Calculated properties

When CsNaTl2W2O8 (space group P-3m1) is calculated with HSE, the formation enthalpy is -1.90 eV per atom.